First-principles data

Zn2MgS3 (010) [Imm2, orthorhombic], 17.4 Å film / HSE06 / electron affinity: 3.4 eV
SnCsSb (11-20) [P6_3mc, hexagonal], 4.5 Å film / PBEsol / electron affinity: 2.1 eV
ordered ZnSe0.2Te0.8 (100) [I-4m2, tetragonal], 8.5 Å film / LDA / electron affinity: 3.7 eV
SnIn4Te5 (100) [I4/mmm, tetragonal], 4.4 Å film / optB88-vdW / electron affinity: 4.4 eV
ordered AgIn0.5Ga0.5Te2 (100) [I-42m, tetragonal], 6.3 Å film / r2SCAN+D3(BJ)-ATM / electron affinity: 3.8 eV
AgNa4I5 (11-20) [R-3m, rhombohedral], 4.5 Å film / r2SCAN / electron affinity: 2.2 eV
TiCl2 [R3m], sheet, 3 layers / TASK / electron affinity: 3.1 eV
double perovskite BiLuSr2O6 (010), 8.9 Å film / r2SCAN+D4 / electron affinity: 4.6 eV
Bi2Sb4Se4Te5 [Cm, monoclinic], freestanding sheet, 1 layer / rVV10 (remark: doubtful) / electron affinity: 4.8 eV
ZrMgSb2 (10-10) [P-3m1, trigonal], 7.1 Å film / r2SCAN+SOC / electron affinity: 4.7 eV
AlBiTe3 (010) [P2_1/m, monoclinic], 8.3 Å film / PBEsol / electron affinity: 4.2 eV
SnIn2TeO8 (010) [Cmmm, orthorhombic], 10.5 Å film / HSE06 / electron affinity: 5.7 eV
Zn2SrCs2S4 (010) [C2/m, monoclinic], 6.1 Å film / r2SCAN / electron affinity: 2.2 eV
Li2O (001) [Pnma, orthorhombic], 11.7 Å film / HSE06 / electron affinity: 0.8 eV
ordered Cd0.4Hg0.2Zn0.4Se (11-20) [R3m, rhombohedral], 6.3 Å film / SG4 / electron affinity: 4.0 eV
ordered Zr0.5Ti0.5AsTe (100) [Imm2, orthorhombic], 3.6 Å film / HSE06 / electron affinity: 4.3 eV
SrMn2F6 [C2/m], (010) surface, 8.1 Å film / r2SCAN (remark: not the ground state) / electron affinity: 2.0 eV
BaZnOS [Pca21], (100) surface, 15.6 Å film / r2SCAN+D4 / electron affinity: 2.0 eV
Co3RbO6, (010) slab, about 13 Å thick (on the ordered crystal's own axes), with Rh for the outermost Co / HSE12 / electron affinity: 3.6 eV
MgLiN (110) [F-43m, cubic], 3.5 Å film / r2SCAN+rVV10 / electron affinity: 2.1 eV
Ag2MgGeS4 (100) [I-4, tetragonal], 8.5 Å film / HISS / electron affinity: 4.2 eV
antifluorite Li2S [Fm-3m], (110) surface, 16.1 Å film / HSE06@PBE / electron affinity: 1.6 eV
InAgSeTe (010) [Cc, monoclinic], 4.4 Å film / PBEsol / electron affinity: 4.0 eV
TiS2 [P63mc], sheet, 5 layers / r2SCAN+D3(BJ) (remark: doubtful: the smearing may have much effect on the result) / electron affinity: 5.9 eV
PdRb2H4 (100) [P4_2/mnm, tetragonal], 14.5 Å film / WC / electron affinity: 1.4 eV
PbAl2ZrO6 [P-3m1], (10-10) surface, 11.9 Å film / r2SCAN+rVV10 / electron affinity: 2.9 eV
ScSH (11-20) [P-6m2, hexagonal], 5.2 Å film / WC / electron affinity: 3.6 eV
ordered Hg0.2Zn0.8S0.6Se0.4 (100) [Imm2, orthorhombic], 3.9 Å film / HISS / electron affinity: 3.3 eV
ZnNaCsS2, (001) slab, about 8 Å thick (on the ordered crystal's own axes), with O for the outermost S / PBEsol / electron affinity: 1.7 eV
AgZnGaSe3 [Cm], (010) surface, 8.0 Å film / PBEsol+D3(BJ) / electron affinity: 4.1 eV
K2PtH4 [P42/mnm], (100) surface, 13.9 Å film / LDA / electron affinity: 2.1 eV
HfPt4S2Se8, sheet / PBEsol / electron affinity: 4.5 eV